{"compound": "TaNb3Se2", "space_group": "P4mm", "method": "rVV10", "average volume per atom [Å³/atom]": 19.8}
{"compound": "Pd4Ge", "space_group": "P2/m", "method": "HSE06", "average volume per atom [Å³/atom]": 15.8}